Simulation summary

1. Sr6PbFe4O10Br4Cl2 in No. 115: r²SCANh enthalpy of formation -2.3 eV per atom
2. CsScBr4 in No. 62: HSE06 enthalpy of formation -1.9 eV per atom